First-principles data

[HSE06] Mn₂S₃ [R-3c], under 6 GPa: maximum spin magnetic moment on a single atom = 3.282 μB
[MACE-MPA-0 (machine-learned potential)] MnIr5Al4 [P4/mmm] (remark: without LO-TO splitting): highest Γ-point phonon frequency = 393 cm⁻¹